## MoOCl4 adsorbed on the Si-terminated (112) surface of tetragonal MoSi2 precovered with Si at 16.9 nm⁻², 1.24 nm² cell
rev-vdW-DF2 results
remark: the surface itself rearranges; the layer rearranges into a lower form than its reference; the layer has a lower arrangement that the search missed
molybdenum–oxygen bond length in the adsorbate: 2.34 angstrom

## reaction Ti(N(CH3)2)2(NH2)Cl* + H* → Ti(N(CH3)2)2(NH2)* + HCl* on N/Ti-terminated TiN(100)
harmonic transition-state theory on RPBE//rev-vdW-DF2 results
remark: the saddle is only one stage's, and another may be higher; freeing the products takes more than this barrier; DFT didn't follow the whole path; a reactant or product has no intact minimum
log10 of the site-normalized forward rate constant in s⁻¹ at unit coverages, 200 °C: -10.0
log10 of the site-normalized forward rate constant in s⁻¹ at unit coverages, 300 °C: -5.7
log10 of the site-normalized forward rate constant in s⁻¹ at unit coverages, 400 °C: -2.8

## Ge(100)-(2×1), with one H on each dimer atom, etch step (*Ge)2(*GeH)Ge(OH) + H2O(g) → (*Ge)2Ge(OH)2 + *GeH2 (H2O breaking the Ge-Ge dimer bond), 1.28 nm² cell
r2SCAN+rVV10 results
remark: not checked against measurements
reactant adsorption energy (negative if bound): -0.50 eV
energy of the product state with respect to the non-interacting reactants: -0.26 eV

## monoclinic (P21/c) HfO2 with Mg on 3.12% of the cation sites and Ta on 6.25% of the cation sites, stress-free, one quasi-random Hf29Ta2MgO64 cell
DFT (r2SCAN) results
remark: not checked against measurements
shortest axis of the pseudocubic unit cell: 5.101 angstrom
intermediate pseudocubic lattice parameter: 5.168 angstrom
longest pseudocubic lattice constant: 5.288 angstrom

## hydroxylated anatase TiO2(001), with 4.7 terminal OH per nm², Ti atom (in Br3Ti; bonded to 3 Br, and to 2 O of the surface) of the adsorbed product of the step O-H* + TiBr4 → O-TiBr3* + HBr, coverage 0.78 per nm²
HSE06 ΔSCF on r2SCAN+rVV10 geometries results
remark: its lab check passed, but had no case like this; the real surface's full reconstruction is left out; its calibration, in a metal, may not carry over; the product may have lower forms; less sure for a transition metal in a compound
Ti 2p3/2 core-level binding energy (CLBE, from the surface's pre-adsorption vacuum level, aligned to one measured peak): 463.10 eV

## O-doped Σ3 (111)[1-10] coherent twin grain boundary of fcc Ir, substituting for Ir, 5.21 solute atoms per nm²
DFT (r2SCAN) results
shortest O–Ir interatomic distance: 2.00 angstrom
Bader partial charge on the O solute: -0.85 e
normal expansion relative to the clean grain boundary: -0.04 angstrom

## reaction TiCpCl3* → TiCl3* + (Cp)* on Al-terminated Al3Ti(110) precovered with 2.9 CH3CH(CH2)CH3 per nm², 1.4 nm² cell
harmonic transition-state theory on optB88-vdW//rev-vdW-DF2 results
remark: the same calculation in rev-vdW-DF2 missed its lab check on clean surfaces' barriers; the program warned about an electronic state; the barrier may be too high, as the path starts above the reactants' lowest state; the layer rearranges into a higher form than its reference, and a lower one may exist; the search may have missed a lower arrangement of the layer; may be too fast, as any rise to the separated fragments isn't counted
log10 of the rate constant of the forward reaction in s⁻¹ at 200 °C: -6.7
log10 of the rate constant of the forward reaction in s⁻¹ at 300 °C: -3.4
log10 of the rate constant of the forward reaction in s⁻¹ at 400 °C: -1.1

## breaking of the Al-P bond in a cluster model of AlP, AlCl2(H2O)-PH2, on reaction with HF in the aqueous phase, 3 further explicit waters, etchant at 1 mol/L, a path on which the metal first binds the new group
ωB97M-V/SMD//B3LYP-D4 results
remark: this method missed its lab check; in ωB97M-V/SMD it lies below a neighboring minimum, so is no barrier from that side; includes the metal's uptake of water; the metal may hold too few waters
TS3 free energy vs. free reactants (Al-P bond rupture, 25 °C): -105.1 kJ/mol